With r2SCAN with HSE06 band edges, we obtain for a vanadium substitutional on Ti in tausonite (O₃SrTi) (remark: this method missed its lab check) a highest stable charge state of 1 e and a minimum stable charge q_min of -2 e.

Calculations on a surface Si atom (bonded to 3 C, and to C of the adsorbate; 0.1 Å below the adsorbate-free surface's top heavy atom) beside intact adsorbed acetylacetone (enol) on bare 4H-SiC(11-20) (coverage 0.93 per nm²) with r2SCAN on r2SCAN+rVV10 geometries (remark: at best metastable, as a reacted form is lower) yield a Q_Bader of Si (ground state) of 2.73 e and a final-state partial charge on Si from Bader analysis, including the charge of the core hole of 1.74 e.

With HSE06 + one-dimensional multiphonon theory, we obtain for a Cr substitutional on In in InP (spin-polarized, total moment 3 μB at charge state 0 and 4 μB at charge state -1) (remark: from an extrapolated curve; other routes probably dominate; such values missed their lab check badly, and real capture can be far faster) a direct MPE hole capture cross section at 150 K (initial charge -1) of 9.2e-22 cm², a direct MPE hole capture cross section at 450 K (initial charge -1) of 2.8e-18 cm², a Cp (300 K, direct multiphonon capture, defect charge q = -1 before capture) of 1.8e-12 cm³/s and a thermal activation energy of σp near 300 K, hole capture by the defect in charge state -1 of 0.20 eV.

With DD-PBE0 on HSE06 geometries, we obtain for Pt on Al's site in wurtzite AlN (P63mc) (charge -1, spin 1, about Cs symmetry, nucleus: Al with 4 N at 1.89 to 1.90 Å, 4.95 Å from the atom with the most spin) an e²qQ/h of ²⁷Al of 1.37 MHz and a net unpaired spin inside the atomic Voronoi polyhedron of 0.007 electrons.